Calculated properties

DFT (r2SCAN) run on WTa3 (space group Fm-3m), cell parameters taken from V3W finished: frequency of the lowest Γ-point optical mode (negative values denote imaginary frequencies) = 214.0 1/cm, electron-phonon coupling parameter = 0.484, mean free path of electrons at room temperature = 10.46 nm
DFT (r2SCAN) run on AuLaSb2 (space group P4/nmm), cell parameters taken from LaCoSb2 finished: average nearest-neighbor distance = 3.003 angstrom, mean Au-site bond distance (CN = 4) = 2.827 angstrom
DFT-PBEsol run on BiSbO3 (space group Pna2_1) finished: E_f = -1.29 eV atom⁻¹
DFT (r2SCAN) run on In3ScSr2O8 (space group Cm) finished: atomic volume = 13.2 A^3/atom
DFT (r2SCAN) run on L12 PdNi3 finished: frequency of the lowest Γ-point optical mode (negative values denote imaginary frequencies) = 164.9 1/cm
PET-OMat-S (machine-learned potential) run on InAlGa2As3Sb (space group Cm), (100) plane strained biaxially by -1% finished: atomic volume = 26.2 A^3/atom
r²SCAN+D3(BJ) run on CdZnSr2O2Se2 (space group Cm) (remark: doubtful: it includes the strain energy of another functional's geometry) finished: E_f = -1.93 eV atom⁻¹
hybrid DFT (HSE06) run on SiGe (space group P3m1), (0001) plane strained biaxially by +3% finished: atomic volume = 22.5 A^3/atom